1. USeO5 (P21/m): HSE06+D3(BJ) (remark: doubtful) effective mass of electrons 5.86 m_e
2. SnSSe (P63mc), sheet, 2 layers: r2SCAN+D3(BJ) effective mass of electrons 0.34 m_e
3. PbAt2 (R-3m), sheet, 2 layers: DFT-LDA effective mass of electrons 0.18 m_e
4. AgGaP2S6 (No. 5), two-dimensional crystal, 2 layers: TASK effective mass of electrons 0.70 m_e
5. Cu2ZnBr4 (No. 111): BLYP+U effective mass of electrons 0.28 m_e
6. MgZn4Se4Te (No. 44): DFT (PBEsol) effective mass of electrons 0.10 m_e
7. Cs4CuAgAs2 (No. 12): optB88-vdW effective mass of electrons 0.32 m_e
8. HfTeSe4 (No. 10): vdW-DF2 effective mass of electrons 0.18 m_e
9. Rh2P2SeS (No. 4): AM05 (remark: doubtful) effective mass of electrons 1.09 m_e
10. CaAu2GeS2Se2 (C2): PBEsol+D3(BJ) effective mass of electrons 0.34 m_e
11. Cd2Hg2SiGeSe8 (C2): MGGAC effective mass of electrons 0.21 m_e
12. CdHgZn6Te7Se (No. 8): DFT (PBEsol) effective mass of electrons 0.06 m_e
13. In2Al2S3Se, two-dimensional crystal: TPSS effective mass of electrons 0.81 m_e
14. MoO2Cl2 (No. 9), two-dimensional crystal, 1 layer: rVV10 effective mass of electrons 1.03 m_e
15. In3Ga2P3Sb2 (No. 8): r2SCAN meta-GGA effective mass of electrons 0.05 m_e
16. ordered InTe0.5Se0.5 (No. 8), two-dimensional crystal, 2 layers: DFT-LDA effective mass of electrons 0.33 m_e
17. MgLaNO (No. 26): vdW-DF2 effective mass of electrons 0.38 m_e
18. BaPbF6 (R-3): r2SCAN meta-GGA effective mass of electrons 0.80 m_e
19. In2SiS3 (P-1): r2SCAN+rVV10 effective mass of electrons 0.43 m_e
20. KLiCdO2 (No. 12): mBJ effective mass of electrons 0.55 m_e
21. Al2SeSTe (No. 9): WC (remark: doubtful) effective mass of electrons 0.43 m_e
22. YSc5Ga6O18 (No. 143): r2SCAN meta-GGA effective mass of electrons 0.43 m_e
23. Cs4ClF3 (Pm-3m): DFT (PBEsol) effective mass of electrons 0.42 m_e
24. Bi3GaS3Se3 (No. 6): rev-vdW-DF2 effective mass of electrons 0.37 m_e
25. HfSe2 (No. 12): rVV10 (remark: doubtful) effective mass of electrons 0.42 m_e
26. C3N2H4I (No. 12): HSEsol effective mass of electrons 1.65 m_e
27. TaOsSb (No. 216): DFT-LDA effective mass of electrons 0.30 m_e
28. CsHSe (No. 160): sX-LDA effective mass of electrons 0.33 m_e
29. Sc2NbVO8 (No. 38): WC (remark: doubtful) effective mass of electrons 1.30 m_e
30. HfZrS2Se2 (No. 12), two-dimensional crystal, 1 layer: HSE06+D3(BJ) effective mass of electrons 0.47 m_e
31. K2MgSnTe4 (No. 121): PBEsol+D3(BJ) effective mass of electrons 0.38 m_e
32. In3Ga3S2Te4 (Cm), sheet, 3 layers: r2SCAN+D3(BJ) effective mass of electrons 0.31 m_e